Simulation summary

non-crystalline HfO₂ with 6.7 surface OH groups per square nanometer, reaction [C3H3N2]H* + Hf(NMe2)4 → [C3H3N2]Hf(NMe2)3* + HNMe2 (Hf(NMe2)4 = tetrakis(dimethylamido)hafnium) at a full inhibitor layer of imidazole (bound by imidazole + OH* → C3H3N2* + H2O; 3.3 per nm²), less one molecule per cell,, A = 1.19 nm², P = 10 Pa / transition-state theory on ωB97M-V//r²SCAN+rVV10 (remark: not checked against measurements; an unconfirmed saddle; one patch of a glass that a learned potential made; other bonds change too; with estimated vibrations) / log10 of the net rate per site in s⁻¹ at 150 °C, ignoring competing reactions: 4.1 / log10 of the net rate per site in s⁻¹ at 250 °C, ignoring competing reactions: 4.1 / log10 of the net rate per site in s⁻¹ at 350 °C, ignoring competing reactions: 4.0
methylated amorphous SiO2 (a model of SiOCH), with 2.8 Si-CH3 and 1.4 OH per nm², carrying the product of O-H* + Ru(EtCp)(NC4H4) → O-Ru(EtCp)* + pyrrole, reaction Ru(EtCp)* + H2 → RuH(EtCp)* + H* (with that H on an atom that held the fragment), A = 1.45 nm², P = 10 Pa / transition-state theory on optB88-vdW//r²SCAN+rVV10 (remark: not checked against measurements; one patch of a glass that a learned potential made; the product can fall back, so it assumes a further step that takes 1 s; the reference surface relaxed to a lower form; the slab may have a lower form) / log10 of the net rate per site in s⁻¹ at 150 °C, ignoring competing reactions: -18.4 / log10 of the net rate per site in s⁻¹ at 250 °C, ignoring competing reactions: -16.8 / log10 of the net rate per site in s⁻¹ at 350 °C, ignoring competing reactions: -15.8 / log10 of the net rate per site in s⁻¹ at 450 °C, ignoring competing reactions: -15.0